Calculated properties

Calculations on aluminum-site erbium (Er_Al) in Al7BN8 (space group Cm, no. 8) (alloy with ordered site occupancy, 4b crystallographic site with 4 adjacent nitrogen atoms, 1.90 Å away on average) with DD-RSH-CAM (remark: this charge state isn't settled) yield a distance from the Er atom to its nearest neighbour, N (charge +3) of 2.16 Å, a displacement of the Er atom from the lattice site (charge +3) of 0.36 Å, a distance from the Er atom to its nearest neighbour, N (charge +2) of 2.14 Å, a displacement of the Er atom from the lattice site (charge +2) of 0.30 Å, a distance from the Er atom to its nearest neighbour, N (charge 0) of 2.15 Å and a displacement of the Er atom from the lattice site (charge 0) of 0.18 Å.